| Compound | Space group | System | measured | Theory | Remark | Result |
|---|---|---|---|---|---|---|
| NbWS2Se2 | - | freestanding sheet, both in-plane lattice constants changed by +1.5% | - | PBE | - | density of states within about 0.2 eV of the Fermi level 0.487 states/eV per atom |
| rutile-type TaO2 | - | - | - | r2SCAN | - | density of states within about 0.2 eV of the Fermi level 0.365 states/eV per atom |
| Sn3SiGe2 | Imm2 | +2% biaxial strain in the (001) plane, other dimensions held | - | LDA | doubtful | density of states within about 0.2 eV of the Fermi level 0.069 states/eV per atom |
| TiN | - | constrained to the InN lattice | unstrained TiN (NaCl type, Fm-3m): Young's modulus = 390 GPa; unstrained TiN (cubic, Fm-3m): shear modulus = 192 GPa | WC | - | density of states within about 0.2 eV of the Fermi level 0.643 states/eV per atom; mean Fermi velocity 5.080 10⁵ m/s; shear modulus (Hill average) 48.63 GPa; Young's modulus (Hill average) 109.8 GPa; elastic constant C11 63.60 GPa; elastic constant C12 42.14 GPa |
| ThCr2Si2-type BaRu2As2 | I4/mmm | - | - | optB88-vdW | - | density of states within about 0.2 eV of the Fermi level 0.376 states/eV per atom |
| Mg2Ni | #140 | - | - | TPSS | doubtful | density of states within about 0.2 eV of the Fermi level 0.342 states/eV per atom |
| RuNi2Al | #225 | - | - | PBEsol | - | density of states within about 0.2 eV of the Fermi level 1.389 states/eV per atom; mean Fermi velocity 1.486 10⁵ m/s; spin polarisation near the Fermi level -49.86 %; largest spin moment on one atom 0.535 μB |
| Cu2S | #141 | (001) biaxial strain, ε = +2.25% | - | PBEsol | - | density of states within about 0.2 eV of the Fermi level 0.079 states/eV per atom; energy relative to the unstrained cell 3.338 meV/atom; mean in-plane stress, positive in tension 1.643 GPa |